Computed values

With HSE06 hybrid DFT, we obtain for an O atom (bonded to 3 Al at 1.78 to 2.06 Å; 2.2 Å from the defect's centre; 5.4 Å into the amorphous Al2O3 from the interface) at interstitial H (charge +1; 4.2 Å into the amorphous Al2O3 from the interface) in a stack of In₂O₃(001) (bixbyite, Ia-3) with an amorphous Al₂O₃ overlayer (remark: one small model of the interface; includes a wider rearrangement of the stack) a ground-state intrinsic atomic orbital charge q_IAO of O of -0.90 e.

With HSE06 hybrid DFT, we obtain for an O atom (bonded to 2 Ga at 1.86 to 1.87 Å and 1 Zn at 2.00 Å; 3.6 Å into the amorphous InGa3Zn2O8 from the interface) in a stack of a-HfO₂/a-InGa₃Zn₂O₈ stack (remark: one small model of the interface) a ground-state intrinsic atomic orbital charge q_IAO of O of -0.90 e.

With HSE06 hybrid DFT, we obtain for an O atom (bonded to 2 Si at 1.61 to 1.67 Å with an angle of 130°; 3.5 Å from the defect's centre; 1.3 Å into the amorphous SiO2 from the interface) at an O vacancy with added F (charge 0; spin moment 1 μB; 3.8 Å into the amorphous SiO2 from the interface) in a stack of SiO₂/Si₀.₇₅Ge₀.₂₅(001) system with the in-plane lattice parameter fixed to that of Si (remark: one small model of the interface; the alloy is an ordered stand-in) a ground-state intrinsic atomic orbital charge q_IAO of O of -0.90 e.

Calculations on an O atom (bonded to 2 Si at 1.61 to 1.72 Å with an angle of 146°; 3.3 Å from the defect's centre; 0.8 Å into the Si from the interface) at interstitial H (charge -1; 3.1 Å into the Si from the interface) in a stack of SiO₂ on (001) silicon (model 2) with HSE06 hybrid DFT (remark: one small model of the interface) yield a ground-state intrinsic atomic orbital charge q_IAO of O of -0.94 e.

With HSE06 hybrid DFT, we obtain for an O atom (bonded to 3 Al at 1.74 to 2.02 Å; 4.8 Å from the defect's centre; 0.2 Å into the amorphous Al2O3 from the interface) at an O vacancy with added NH (charge 0; 1.1 Å into the amorphous In3GaZn2O8 from the interface) in a stack of a-Al₂O₃/a-In₃GaZn₂O₈ stack (remark: one small model of the interface) a ground-state intrinsic atomic orbital charge q_IAO of O of -0.91 e.

With HSE06 hybrid DFT, we obtain for an O atom (bonded to 1 Si at 1.59 Å and 1 Y at 2.17 Å with an angle of 139°; 0.5 Å into the amorphous SiO2 from the interface) in a stack of a-Y₂O₃/a-SiO₂ stack (remark: one small model of the interface) a ground-state intrinsic atomic orbital charge q_IAO of O of -0.91 e.

With HSE06 hybrid DFT, we obtain for an O atom (bonded to 1 Zr at 2.01 Å and 2 Hf at 2.05 to 2.21 Å; 4.6 Å into the amorphous Hf0.5Zr0.5O2 from the SiO2/Hf0.5Zr0.5O2 interface nearest the channel's upper face) in a stack of Hf₀.₅Zr₀.₅O₂ on SiO₂/Si(001) (remark: one small model of the interface) a ground-state intrinsic atomic orbital charge q_IAO of O of -0.75 e.

Calculations on an O atom (bonded to 3 Hf at 1.99 to 2.12 Å; 1.2 Å into the amorphous HfO2 from the interface) in a stack of amorphous SiO₂ with an amorphous HfO₂ overlayer (model #2) with HSE06 hybrid DFT (remark: one small model of the interface) yield a ground-state intrinsic atomic orbital charge q_IAO of O of -0.74 e.

Calculations on an O atom (bonded to 2 Si at 1.62 Å with an angle of 146°; 2.5 Å into the amorphous SiO2 from the Si/SiO2 interface at the channel's upper face) in a stack of HfO₂ on SiO₂/Si(001) with HSE06 hybrid DFT (remark: one small model of the interface) yield a ground-state intrinsic atomic orbital charge q_IAO of O of -0.92 e.

Calculations on an O atom (bonded to 2 Si at 1.65 to 1.67 Å with an angle of 140°; 2.4 Å from the defect's centre; 2.7 Å into the amorphous SiO2 from the interface) at an O vacancy (charge 0; 4.0 Å into the amorphous SiO2 from the interface) in a stack of SiO₂ film on Si₃N₄ with HSE06 hybrid DFT (remark: one small model of the interface) yield a ground-state intrinsic atomic orbital charge q_IAO of O of -0.90 e.

With HSE06 hybrid DFT, we obtain for an O atom (bonded to 1 Zn at 1.96 Å and 2 Hf at 2.05 to 2.24 Å; 0.1 Å into the amorphous InGaZn4O7 from the interface) in a stack of a-HfO₂/a-InGaZn₄O₇ stack (remark: one small model of the interface) a ground-state intrinsic atomic orbital charge q_IAO of O of -1.00 e.

Calculations on an O atom (bonded to 1 H at 1.00 Å and 2 Al at 1.80 to 1.82 Å; bonded to the added H; 2.9 Å into the amorphous Al2O3 from the interface) at interstitial H (charge +1; 2.2 Å into the amorphous Al2O3 from the interface) in a stack of a-ZrO₂/a-Al₂O₃ stack with HSE06 hybrid DFT (remark: one small model of the interface; includes a wider rearrangement of the stack) yield a ground-state intrinsic atomic orbital charge q_IAO of O of -0.80 e.